DFT results

Crystal & Space group & Case & Method & Remark & Result \\
\hline
Cu-Ag compound Cu$_5$Ag$_3$ & Amm2, #38 & - & DFT (r2SCAN) & - & formation enthalpy 0.13 eV/atom \\
Sc-Zr compound ScZr$_2$ & I4/mmm, #139 & - & DFT (r2SCAN) & - & formation enthalpy 0.05 eV/atom \\
ordered Sn$_{0.4}$Ge$_{0.6}$ & C2/m, #12 & - & optB86b-vdW & doubtful: it includes the strain energy of another functional's geometry & formation enthalpy 0.04 eV/atom \\
Ca1 Mg3 N6 Sb2 & P1, #1 & - & hybrid DFT (HSE06) & - & calculated smallest direct gap 2.677 eV \\
Pd-Ag-Ga compound Pd$_2$AgGa$_2$ & P$\bar{3}$m1, #164 & - & PET-OMat-S (machine-learned potential) & - & cell volume per atom 17.6 Å³ per atom \\
ordered In$_{0.6}$Ga$_{0.4}$P$_{0.6}$As$_{0.4}$ & Imm2, #44 & -1% biaxial strain in the (001) plane & MACE-MPA-0+D3(BJ) (machine-learned potential) & - & lowest optical-branch frequency at the BZ center (negative for an imaginary mode) 50.78 1/cm \\
Mg2CdZnSe4 & Cm & -0.8% biaxial strain in the (001) plane & DD-r²SCANH & - & calculated E$_g$ 3.24 eV \\
Rb$_2$CaCdF$_6$ (rubidium calcium cadmium fluoride) & Fm$\bar{3}$m, #225 & - & rev-vdW-DF2 & - & formation enthalpy -3.05 eV/atom \\
Ba2Ca6ZnAg3 & I4mm & - & hybrid DFT (HSE06) & - & density of states within about 0.4 eV of the Fermi energy 0.743 states/eV per atom; E$_{mix}$ (ref. BaCa$_3$Zn$_2$ and BaCa$_3$Ag$_2$, both P4mm) 2.751 meV/atom \\
La2GaAl & R3m & - & HISS & - & calculated E$_g$ 0.00 eV \\
BaSr3Au4Sn2 & C2 & - & DFT-PBEsol & - & cell volume per atom 27.2 Å³ per atom \\
beta-NaS & - & +1% biaxial strain in the (0001) plane & GW (G₀W₀@PBE) & - & calculated smallest direct gap 3.009 eV \\